First-principles data

Ba2Ag5Sn3 (Ibam) was studied in DFT-r2SCAN, where its nearest neighbours (Ag–Sn) equals 2.76 Å and its nearest neighbours (Ba–Ag) equals 3.49 Å.